Calculated properties

Crystal	Symmetry	Functional	Elastic modulus C33 [GPa]	Elastic modulus C44 [GPa]	Poisson's ratio νH in the Hill approximation	Polycrystalline longitudinal sound velocity [km s⁻¹]	Polycrystalline shear wave velocity [km s⁻¹]	Debye temperature (elastic) [K]
Mg4IrAgGe2	P-6m2	PBEsol	140.7	40.90	0.265	4.867	2.751	347.7